{"formula": "Ta4CSe5", "sg": "C2/m", "xc": "r2SCAN", "N(EF) with SOC [per eV per atom]": 0.21}
{"formula": "tetragonal ZrWRh6", "sg": "P4/mmm", "xc": "r2SCAN", "N(EF) with SOC [per eV per atom]": 0.54, "E_coh with spin-orbit coupling [eV per atom]": 6.11}